According to ωB97M-V//ωB97X-D3(BJ), the gas-phase dissociative electron attachment e⁻ + SiF2(SMe) → SiF2⁻ + SMe (remark: not checked against measurements) has a thermochemical threshold at 0 K of 1.25 eV.
At the B2GP-PLYP-D3(BJ)//ωB97X-D3(BJ) level, the gas-phase dissociative ionization e⁻ + TiCp(NH2)2 → Ti(NH2)2⁺ + Cp + 2 e⁻ (remark: not checked against measurements) shows a thermochemical threshold at 0 K of 10.69 eV.
According to CCSD(T)//ωB97X-D3(BJ), the gas-phase ion-pair formation e⁻ + MoCl3(OMe) → MoCl2(OMe)⁺ + Cl⁻ + e⁻ (remark: not checked against measurements) has a thermochemical threshold at 0 K of 7.77 eV.
At the ωB97M-V//ωB97X-D3(BJ) level, the gas-phase dissociative ionization e⁻ + SiH(NEt2) → Si(NEt2) + H⁺ + 2 e⁻ (remark: not checked against measurements) shows a thermochemical threshold at 0 K of 16.72 eV.
According to r²SCAN-D4//ωB97X-D3(BJ), dissociative electron attachment to gas-phase CF3SF5 yielding SF4CF3⁻ + F (parent molecule: trifluoromethylsulfur pentafluoride) (remark: not checked against measurements) has a thermochemical threshold at 0 K of 0.14 eV.
According to PBE0-D3(BJ)//ωB97X-D3(BJ), the gas-phase dissociative electron attachment e⁻ + SiCpCl3 → SiCl3 + Cp⁻ (remark: not checked against measurements) has a thermochemical threshold at 0 K of 1.33 eV.
At the r²SCAN-D4//ωB97X-D3(BJ) level, the gas-phase ion-pair formation e⁻ + SnMe(NH2)2 → Sn(NH2)2⁺ + CH3⁻ + e⁻ (remark: not checked against measurements) shows a thermochemical threshold at 0 K of 9.26 eV.
According to r²SCAN-D4//ωB97X-D3(BJ), the gas-phase ion-pair formation e⁻ + Li(dmae) → Li⁺ + dmae⁻ + e⁻ (dmae: 2-dimethylaminoethoxo) (remark: not checked against measurements) has a thermochemical threshold at 0 K of 7.69 eV.
According to ωB97M-V//ωB97X-D3(BJ), the CoHCl + Cl⁻ channel of DEA to gaseous CoHCl2 (remark: not checked against measurements) has a thermochemical threshold at 0 K of -0.94 eV.
According to PBE0-D3(BJ)//ωB97X-D3(BJ), the reaction GeCl3I(g) + e⁻ → GeCl2I⁺(g) + Cl(g) + 2e⁻ (remark: not checked against measurements) has a thermochemical threshold at 0 K of 11.78 eV.
According to r²SCAN-D4//ωB97X-D3(BJ), the process Ti(GeH3)Cl3(g) + e⁻ → Ti(GeH3)Cl2⁺(g, rearranged) + Cl(g) + 2e⁻ (remark: not checked against measurements; a ground state's spin is unsure) has a thermochemical threshold at 0 K of 12.10 eV.
At the PBE0-D3(BJ)//ωB97X-D3(BJ) level, the gas-phase dissociative electron attachment e⁻ + V(OiPr)3 → V(OiPr)2 + OiPr⁻ (remark: not checked against measurements) shows a thermochemical threshold at 0 K of 1.75 eV.
At the PBE0-D3(BJ)//ωB97X-D3(BJ) level, the reaction AlH(CF3)(g) + e⁻ → AlH⁻(g) + CF3(g) (remark: not checked against measurements) shows a thermochemical threshold at 0 K of 1.56 eV.
According to ωB97M-V//ωB97X-D3(BJ), the gas-phase dissociative ionization e⁻ + Rh(chd) → Rh⁺ + chd + 2 e⁻ (chd: 1,3-cyclohexadiene) (remark: not checked against measurements; unsure, as CCSD(T) disagrees; an atom's spin-orbit lowering may be too small) has a thermochemical threshold at 0 K of 9.10 eV.
According to ωB97M-V//ωB97X-D3(BJ), electron attachment to an isolated AlH2(OSiH3) molecule with dissociation into neutral AlH2 and the SiH3O⁻ anion (remark: not checked against measurements) has a thermochemical threshold at 0 K of 2.68 eV.
At the r²SCAN-D4//ωB97X-D3(BJ) level, the gas-phase dissociative ionization e⁻ + BH2(SMe) → BH2⁺ + SMe + 2 e⁻ (remark: not checked against measurements) shows a thermochemical threshold at 0 K of 13.17 eV.
At the PBE0-D3(BJ)//ωB97X-D3(BJ) level, the gas-phase dissociative electron attachment e⁻ + Cu(hfac) → Cu + hfac⁻ (hfac: hexafluoroacetylacetonato) (remark: not checked against measurements) shows a thermochemical threshold at 0 K of -0.38 eV.
At the CCSD(T)//ωB97X-D3(BJ) level, the gas-phase dissociative ionization e⁻ + ZnEt(NHMe) → Zn(NHMe)⁺ + C2H5 + 2 e⁻ (remark: not checked against measurements; a ground state's spin is unsure; spin-contaminated) shows a thermochemical threshold at 0 K of 10.85 eV.
According to B2GP-PLYP-D3(BJ)//ωB97X-D3(BJ), the gas-phase dissociative electron attachment e⁻ + NbCl → Nb + Cl⁻ (remark: not checked against measurements) has a thermochemical threshold at 0 K of 1.07 eV.
According to r²SCAN-D4//ωB97X-D3(BJ), the gas-phase dissociative ionization e⁻ + HNEt2 → CH3CH2NHCH2 + CH3⁺ + 2 e⁻ (parent molecule: diethylamine) has a thermochemical threshold at 0 K of 13.27 eV.
At the CCSD(T)//ωB97X-D3(BJ) level, the gas-phase dissociative electron attachment e⁻ + GeH2(OMe)2 → GeH(OMe)2⁻ + H (remark: not checked against measurements) shows a thermochemical threshold at 0 K of 1.45 eV.
According to ωB97M-V//ωB97X-D3(BJ), dissociative electron attachment to gas-phase PbI3 yielding PbI2⁻ + I (remark: not checked against measurements) has a thermochemical threshold at 0 K of -1.51 eV.
According to ωB97M-V//ωB97X-D3(BJ), electron attachment to an isolated WO2(OH)2 molecule with dissociation into neutral WO2(OH) and the OH⁻ anion (remark: not checked against measurements) has a thermochemical threshold at 0 K of 3.37 eV.
At the r²SCAN-D4//ωB97X-D3(BJ) level, the gas-phase ion-pair formation e⁻ + GeH2I → GeH2⁺ (as loosely held pieces) + I⁻ + e⁻ (remark: not checked against measurements) shows a thermochemical threshold at 0 K of 7.99 eV.